Calculated properties

Calculations on a neutral S-on-Se antisite (site 1 of 3) in Mo2SSe3 (space group P3m1) (24-atom cell) with HSE03 yield a calculated largest energy gap near the Fermi level of 1.042 eV and a calculated gap between the highest occupied and lowest unoccupied levels of 1.042 eV.

Calculations on the (100) surface of PbSnSe2 (space group P4/nmm) (4.3 Å film) with hybrid DFT (HSE06) yield a calculated band gap of 1.87 eV.

Calculations on the (100) surface of TaNbAsP (space group Imm2) (10.1 Å film) with DFT (PBEsol) yield a surface formation energy of 2.68 J m-2.

Calculations on N_C in a sheet of carbon (C) (1 in 32) with DFT-LDA (remark: doubtful) yield an E_vac − EF of 3.55 eV.